Q: What does r2SCAN meta-GGA give for cubic La4O3N in Pm-3m?
A: The electron occupation of the 5d subshell per lanthanum atom is 1.6, the occupied La 5d band centre relative to EF is -3.14 eV, the electron occupation of the 4f subshell per lanthanum atom is 0.2, the occupied La 4f band centre relative to EF is -2.87 eV, the electron occupation of the 2p subshell per oxygen atom is 4.7 and the occupied O 2p band centre relative to EF is -5.23 eV.

Task: estimate the r²SCAN+rVV10 result for rhombohedral As4Te3 in R-3m.
Answer: electron occupation of the 4s subshell per arsenic atom 1.9, occupied As 4s band centre relative to EF -11.18 eV, electron occupation of the 4p subshell per arsenic atom 3.1, occupied As 4p band centre relative to EF -4.31 eV, electron occupation of the 5s subshell per tellurium atom 1.9 and occupied Te 5s band centre relative to EF -11.66 eV

Task: estimate the r²SCAN+rVV10 result for trigonal Cu2Mg2Sr3Sb4 in P-3m1.
Answer: electron occupation of the 3d subshell per copper atom 9.9, mean energy of the filled copper 3d states measured from the valence band edge -3.02 eV, electron occupation of the 5s subshell per antimony atom 1.7, mean energy of the filled antimony 5s states measured from the valence band edge -9.62 eV, electron occupation of the 5p subshell per antimony atom 4.8 and mean energy of the filled antimony 5p states measured from the valence band edge -2.63 eV

Q: What does r2SCAN meta-GGA give for Ba2Zn3Ge5 in Ibam?
A: The electron occupation of the 4p subshell per germanium atom is 3.4 and the occupied Ge 4p band centre relative to EF is -3.04 eV.